DFT results

When CaLu2Po4 [Imma] is calculated with r²SCAN+rVV10, the density is 8.30 g/cm³, the energy above competing phases is 18 meV/atom and the cohesive energy is 4.33 eV/atom.